Computed values

## Mo(110)/m-HfO2(010)/Mo(110) stack with 5.6 extra O atoms per nm², Hf atom (bonded to 6 O at 2.03 to 2.29 Å; 2.2 Å from the defect's centre; 3.2 Å into the monoclinic HfO2(010) from the electrode's outer plane) at an O vacancy (4.3 Å into the monoclinic HfO2(010) from the electrode's outer plane) in a stack
LAK ΔSCF on r2SCAN geometries results
remark: atoms' shifts narrowly missed their lab check; one small model of the interface; a lower structure may be missing; the oxide's binding energies are probably too high
Hf 4f binding-energy shift from gaseous HfF4 (Fermi-level reference for the solid, vacuum-level reference for the gas): -8.77 eV